MACE-MPA-0 (machine-learned potential) run on MgFe4Rh5 (P4/mmm, #123) finished: bulk elastic modulus = 174 GPa
PET-OMat-S+D3(BJ) (machine-learned potential) run on In4P2AsSb (P3m1) finished: bulk elastic modulus = 52 GPa
SevenNet-0 (machine-learned potential) run on RuIrCo4 (Amm2, #38) finished: bulk elastic modulus = 230 GPa
MACE-MPA-0 (machine-learned potential) run on Mg3Au2In3Ge (Cm) finished: bulk elastic modulus = 49 GPa
GGA-PBEsol run on Sc2AlN3 (P21/m) finished: bulk elastic modulus = 222 GPa
SevenNet-0 (machine-learned potential) run on Sc2Rh4Pt2B (I4/mmm, #139) finished: bulk elastic modulus = 185 GPa
GGA-PBEsol run on Pd4Ni5 (I4/mmm, #139) finished: bulk elastic modulus = 213 GPa
r²SCAN run on GeSb3 (R-3m, #166) finished: bulk elastic modulus = 36 GPa
MACE-MPA-0 (machine-learned potential) run on InGa2P2Sb (Cm) finished: bulk elastic modulus = 60 GPa
GGA-PBEsol run on FeGaAl (I4mm, #107) finished: bulk elastic modulus = 159 GPa
MACE-MPA-0 (machine-learned potential) run on InGaAl3Sb5 (R3m, #160) finished: bulk elastic modulus = 48 GPa
GGA-PBEsol run on Ta2InSe2S2 (Imm2, #44) finished: bulk elastic modulus = 50 GPa